We ran SevenNet-0 (machine-learned potential) on RuIrAu2 [I-4m2] and found that its formation energy from the elements is 0.5 eV/atom.